La2AgCuO2S2 (P-4m2)
functional: r²SCAN
maximum electronic contribution to the Pockels coefficient: 0.01 pm/V